formula & symmetry & case & method & WF [eV] \\
\hline
Nb2RuSi2 & P4/mbm & (100) surface, 6.1 Å film & r2SCAN & 4.41 \\